With DFT (LDA), we obtain for wurtzite Al0.67Sc0.33N with Y on 16.7% of the cation sites ((0001) film at -3% biaxial strain, one quasi-random Al24Sc16Y8N48 cell, uniform polarization reversal through the layered hexagonal structure) (remark: not checked against measurements) a polarization reversal barrier of 255.9 meV per formula unit and a relative energy of the reversed state (initial state = 0, dopants not redistributed) of -0.3 meV per formula unit.
With DFT-r2SCAN, we obtain for wurtzite AlN co-doped with Ga (8.33% of cation sites) and Gd (8.33% of cation sites) (zero pressure, single Al40Ga4Gd4N48 SQS realization, lowest switching path found with all atoms free to move independently, 48 f.u.) (remark: not checked against measurements) a polarization reversal barrier of 74.1 meV per formula unit.